Computed values

Calculations on Si: the Si(001) surface with 1 C, 1 Si, 1 Sn and 2 H added, structure 3de4c7 with DFT (r2SCAN) yield an energy from the start of -2.73 eV.